DFT results

Task: estimate the r2SCAN with spin–orbit coupling result for Cu2Ni5Co2 (C2/m).
Answer: orbital moments (spins along [1 0 −0.03], Co) 0.085 μB

Task: estimate the r2SCAN+rVV10 with HSE06 band edges result for TlI(010) grown on SiC2N4(111) (remark: this method missed its lab check).
Answer: conduction offset (film less substrate) -2.30 eV

Q: What does r²SCAN give for potassium aurate(III) (KAuO2) (Cmcm)?
A: The quadrupole coupling size (Au) is 160 MHz and the highest NQR line (Au) is 84.0 MHz.

Task: estimate the r2SCAN with spin–orbit coupling result for FeMn4Zr5 (P4/mmm).
Answer: orbital moments (spins along c, Fe) 0.036 μB and orbital moments (spins along a, Fe) 0.036 μB